Calculated properties

| Formula | Symmetry | Functional | Result |
|---|---|---|---|
| BiInSb2Te6 | No. 44 | HSE06 | cell volume per atom 31.9 Å³ per atom |
| Cl2GaI | No. 12 | rVV10 | frequency of the lowest Γ-point optical mode (negative values denote imaginary frequencies) 36.56 cm-1 |
| CN5Nb6 | No. 162 | PBEsol+DMFT | maximum long-time d-shell magnetic moment in the paramagnetic phase 0.067 μB; largest instantaneous d-electron local moment 1.590 μB; quasiparticle mass enhancement 1.077 |
| Ti3FeRh2 | P4/mmm | vdW-DF-C09 | density of electronic states g(E) within roughly 0.4 eV on either side of the Fermi level 0.923 states/eV per atom |